Simulation summary

| crystal | space group | case | theory | calculated electronic band gap [eV] |
|---|---|---|---|---|
| CoFe3Ta2 | No. 166 | spins parallel | PBEsol | 0.00 |